- Sc3CoRh2Pt6 [C2/m]: HISS (remark: doubtful) energy of mixing from ScRhPt2 and ScCoPt2 in the P4/mmm structure -33.60 meV/atom